Calculated properties

According to r²SCAN, Pt2Ni9Ge (P4/mmm) has an atomic volume of 11.6 Å³ per atom.